{"compound": "elementary step BH₂OC(CH₃)(CHC(CH₃)(O))(ads) → acac(ads) + BH₂(ads) on the Cu(111) surface", "system": "acac: acetylacetonate", "method": "optB88-vdW//rev-vdW-DF2", "remark": "the same calculation in rev-vdW-DF2 missed its lab check", "energy barrier for the surface reaction from the adsorbed initial state [eV]": 0.98, "ETS relative to the gas-phase reactant [eV]": 0.78}
{"compound": "the reaction BF3* → BF2* + F* on Rh(111)", "method": "rev-vdW-DF2", "remark": "this method missed its lab check", "energy barrier for the surface reaction from the adsorbed initial state [eV]": 1.06, "ETS relative to the gas-phase reactant [eV]": 0.85}
{"compound": "splitting of adsorbed SiO into oxygen and silicon adatoms on the nickel-terminated (100) face of delta-phase Ni₂Si (axes chosen so that b < a < c)", "method": "RPBE//rev-vdW-DF2", "energy barrier for the surface reaction from the adsorbed initial state [eV]": 0.69, "ETS relative to the gas-phase reactant [eV]": -1.14}
{"compound": "dissociation of adsorbed CHOH into adsorbed COH and H on Mo(111)", "method": "optB88-vdW//rev-vdW-DF2", "remark": "the same calculation in rev-vdW-DF2 missed its lab check", "energy barrier for the surface reaction from the adsorbed initial state [eV]": 0.49}
{"compound": "PF* → F* + P* on Si-terminated CoSi₂(111)", "method": "RPBE//rev-vdW-DF2", "energy barrier for the surface reaction from the adsorbed initial state [eV]": 0.41}
{"compound": "*SiClI → *SiI + *Cl on NiSi₂(111) (Si-terminated)", "method": "r²SCAN+rVV10//rev-vdW-DF2", "remark": "the same calculation in rev-vdW-DF2 missed its lab check", "energy barrier for the surface reaction from the adsorbed initial state [eV]": 0.22}
{"compound": "CCC* → C2* + C* on Ru(101̄5)", "method": "r²SCAN+rVV10//rev-vdW-DF2", "remark": "the same calculation in rev-vdW-DF2 missed its lab check", "energy barrier for the surface reaction from the adsorbed initial state [eV]": 0.90}
{"compound": "surface reaction SiBr₂N(CH₃)₂_ads → N(CH₃)₂_ads + SiBr₂_ads on NbSi₂(101̄2), Si termination", "method": "RPBE//rev-vdW-DF2", "energy barrier for the surface reaction from the adsorbed initial state [eV]": 0.44}
{"compound": "SiCl₂CH₃(ads) → SiClCH₃(ads) + Cl(ads) on Si-terminated C54-phase TiSi₂(111)", "method": "RPBE//rev-vdW-DF2", "energy barrier for the surface reaction from the adsorbed initial state [eV]": 0.06}
{"compound": "reaction Ni(EtCp)2* → Ni(cyclo[C(CHCH3)CHCHCHCH])(EtCp)* + H* on Ni/Si-terminated NiSi(111)", "method": "RPBE//rev-vdW-DF2", "energy barrier for the surface reaction from the adsorbed initial state [eV]": 0.81, "ETS relative to the gas-phase reactant [eV]": 0.22}
{"compound": "decomposition of adsorbed PF₃ to adsorbed PF₂ and adsorbed F on the silicon-terminated (101̄1) face of hexagonal MoSi₂", "method": "rev-vdW-DF2", "remark": "this method missed its lab check", "energy barrier for the surface reaction from the adsorbed initial state [eV]": 0.40, "ETS relative to the gas-phase reactant [eV]": -0.67}
{"compound": "the reaction Ni(Me-amd)* → Ni* + Me-amd* on Al/Ni-terminated NiAl(110) precovered with 5.3 Al(CH3) per nm²", "system": "0.94 nm² cell, Me-amd: N,N'-dimethylacetamidinate", "method": "optB88-vdW//rev-vdW-DF2", "remark": "the same calculation in rev-vdW-DF2 missed its lab check on clean surfaces' barriers; an adsorbed state may be short-lived; the saddle has no imaginary mode on a rigid slab", "energy barrier for the surface reaction from the adsorbed initial state [eV]": 0.43, "reverse barrier referenced to the products adsorbed separately [eV]": 1.02}
{"compound": "dissociation of adsorbed ZnCl₂ into adsorbed ZnCl and Cl on Co(0001)", "method": "r²SCAN+rVV10//rev-vdW-DF2", "remark": "the same calculation in rev-vdW-DF2 missed its lab check; the saddle is mainly another motion than the bond's breaking; further bonds break past the saddle", "energy barrier for the surface reaction from the adsorbed initial state [eV]": 0.02, "ETS relative to the gas-phase reactant [eV]": -1.76}
{"compound": "SiFCH₃* -> SiCH₃* + F* on IrSi(011) with Si termination, in the b < a < c setting", "method": "optB88-vdW//rev-vdW-DF2", "remark": "the same calculation in rev-vdW-DF2 missed its lab check", "energy barrier for the surface reaction from the adsorbed initial state [eV]": 0.53}
{"compound": "dissociation of adsorbed MoO(NH)Cl₂ into adsorbed Mo(NH)Cl₂ and O on Mo/N-terminated β-Mo₂N(001)", "method": "rev-vdW-DF2", "remark": "this method missed its lab check; the program warned about an electronic state", "energy barrier for the surface reaction from the adsorbed initial state [eV]": 1.78}
{"compound": "reaction Al(N(CH3)2)(Cp)* → Al(N(CH3)2)* + (Cp)* on Al-terminated Al3Ta(110)", "method": "optB88-vdW//rev-vdW-DF2", "remark": "the same calculation in rev-vdW-DF2 missed its lab check", "energy barrier for the surface reaction from the adsorbed initial state [eV]": 1.26}
{"compound": "dissociation of adsorbed CH₃NCH₂CHN(CH₂)CH₃ into adsorbed CH₃N(CH₂)CHCHNCH₃ and H on the Co/Si-terminated CoSi(100) surface", "method": "rev-vdW-DF2", "remark": "this method missed its lab check", "energy barrier for the surface reaction from the adsorbed initial state [eV]": 1.04}
{"compound": "dissociation of adsorbed CHNHC into adsorbed CHNC and H on Ir(111)", "method": "r²SCAN+rVV10//rev-vdW-DF2", "remark": "the same calculation in rev-vdW-DF2 missed its lab check", "energy barrier for the surface reaction from the adsorbed initial state [eV]": 1.34}
{"compound": "SiH₃SiH₂SiH₂* → SiH₃SiH₂* + SiH₂* on Ru/Si-terminated RuSi(110) with the CsCl structure", "method": "optB88-vdW//rev-vdW-DF2", "remark": "the same calculation in rev-vdW-DF2 missed its lab check; an adsorbate has partly split; the barrier may be too low, as DFT didn't follow the whole path", "energy barrier for the surface reaction from the adsorbed initial state [eV]": 0.76}
{"compound": "reaction AlH3(N(CH3)3)* → AlH3* + N(CH3)3* on Al-terminated θ-CuAl2(001) precovered with 2.2 acac per nm²", "system": "1.83 nm² cell, acac: acetylacetonate", "method": "rev-vdW-DF2", "remark": "this method missed its lab check on clean surfaces' barriers; the surface itself rearranges; the layer rearranges into a higher form than its reference, and a lower one may exist; the layer has a lower arrangement that the search missed; only an estimate, as no saddle converged", "energy barrier for the surface reaction from the adsorbed initial state [eV]": 1.02}
{"compound": "*Si₃H₈ → *SiH₃SiHSiH₃ + *H on Mo₃Si(110) (Si-terminated)", "method": "r²SCAN+rVV10//rev-vdW-DF2", "remark": "the same calculation in rev-vdW-DF2 missed its lab check; it probably has a faster way to split", "energy barrier for the surface reaction from the adsorbed initial state [eV]": 0.39, "ETS relative to the gas-phase reactant [eV]": -1.87}
{"compound": "reaction Ti(CH3C(CH2)CH3)(N(CH3)2)2Cl* → Ti(N(CH3)2)2Cl* + CH3C(CH2)CH3* on Al-terminated Al3Ti(110)", "method": "rev-vdW-DF2", "remark": "this method missed its lab check", "energy barrier for the surface reaction from the adsorbed initial state [eV]": 0.53}
{"compound": "elementary step cyclo[CCHCHCHCHCH]* → cyclo[CCHCHCCHCH]* + H* on the W(110) surface", "method": "rev-vdW-DF2", "remark": "this method missed its lab check", "energy barrier for the surface reaction from the adsorbed initial state [eV]": 0.90}
{"compound": "reaction Ti(CH3CH(CH3)O)4(NH2)* → Ti(CH3CH(CH3)O)4* + NH2* on N/Ti-terminated TiN(100)", "method": "RPBE//rev-vdW-DF2", "energy barrier for the surface reaction from the adsorbed initial state [eV]": 0.93}